With GGA-PBEsol, we obtain for GaB4As3PSb (P1, No. 1) (remark: doubtful) a conduction-band effective mass of 0.30 m_e.

Calculations on P2Te2S (R-3m, No. 166) with HLE17 (remark: doubtful) yield a conduction-band effective mass of 0.12 m_e.

Calculations on Sc4RuCo (P4/mmm) (+1.5% biaxial strain in the (001) plane, other dimensions held) with SevenNet-0 (machine-learned potential) yield an elastic strain energy of 5.716 meV atom⁻¹ and an average in-plane stress (tensile positive) of 3.062 GPa.

With HSE06 hybrid DFT, we obtain for TiN (P-6m2, No. 187) (in the MoN lattice) a net magnetization of 0.47 μB per atom.

Calculations on VHfS2Se2 (C2/m, No. 12) with rev-vdW-DF2 yield a net magnetization of 0.17 μB per atom.

Calculations on Mg2CuAlSe4 (I-4) (at 6 GPa) with GLLB-SC yield a calculated minimum direct energy gap of 3.960 eV.

With HSE06 hybrid DFT, we obtain for Sr2YBiO2Te3 (Cm, No. 8) ((001) biaxial strain, ε = -2.4%) a longest Y–X distance (X = first-shell neighbor) of 2.028 angstrom and an out-of-plane strain ε_⊥ for the (001) orientation of 1.308 %.

With GGA-PBEsol, we obtain for chalcopyrite CdGeP2 (I-42d) a formation energy per atom of -0.09 eV per atom. In experiments on CdGeP2 (I-42d), the formation enthalpy is -97.2 kJ/mol.

With HSE06 hybrid DFT, we obtain for Ba2LiAuIn4 (Amm2, No. 38) a calculated bandgap of 0.00 eV.

Calculations on MgAg2ZrSe4 (I-4) (+2.4% biaxial strain in the (001) plane) with HSE06 hybrid DFT yield a calculated bandgap of 2.53 eV.

With HISS, we obtain for RbPbCl3 (R-3c, No. 167) a calculated minimum direct energy gap of 3.637 eV.

With HSE06 hybrid DFT, we obtain for LaMnPtGe2 (I-4m2, No. 119) ((001) plane strained biaxially by -3%, remaining dimensions unchanged) an average DOS within approximately ±0.4 eV of the Fermi level of 0.245 states/eV per atom and a largest local magnetic moment (spin contribution) of 4.079 μ_B.